According to DFT-PBE, Na₁₂Zn₄As₃ in R3m has a density ρ of 2.78 g/cm3, an E_hull (compound itself excluded from the hull) of 31 meV/atom, a cohesion energy of 1.64 eV atom⁻¹ and an electronic DOS g(EF) of 0.23 per eV per atom. At the r²SCAN+rVV10 level, Ag₂ReBr₆ in R-3 shows a density ρ of 6.07 g/cm3, an E_hull (compound itself excluded from the hull) of -17 meV/atom and a cohesion energy of 3.01 eV atom⁻¹. At the r²SCAN+D4 level, La₂GeI₂ in R-3m shows a density ρ of 5.26 g/cm3 and an E_hull (compound itself excluded from the hull) of -20 meV/atom. According to r²SCAN+rVV10, K₂P₂S₆ in Immm has a density ρ of 2.19 g/cm3, an E_hull (compound itself excluded from the hull) of -46 meV/atom and a cohesion energy of 3.54 eV atom⁻¹. According to r²SCAN+rVV10, CuMo₂Cl₇ in P2₁/m has a density ρ of 3.48 g/cm3, an E_hull (compound itself excluded from the hull) of 42 meV/atom and a cohesion energy of 3.63 eV atom⁻¹. At the DFT-PBE level, Be₂H₂S₃O₁₂ in C2 shows a density ρ of 2.20 g/cm3, an E_hull (compound itself excluded from the hull) of 27 meV/atom and a cohesion energy of 4.62 eV atom⁻¹. At the DFT-r2SCAN level, MnPdGe in Ima2 shows a density ρ of 8.43 g/cm3, an E_hull (compound itself excluded from the hull) of -30 meV/atom, a cohesion energy of 4.14 eV atom⁻¹ and an electronic DOS g(EF) of 0.31 per eV per atom. According to DFT-r2SCAN, NaMn₂SbTe in I4mm has a density ρ of 4.49 g/cm3, an E_hull (compound itself excluded from the hull) of 46 meV/atom and a cohesion energy of 3.00 eV atom⁻¹.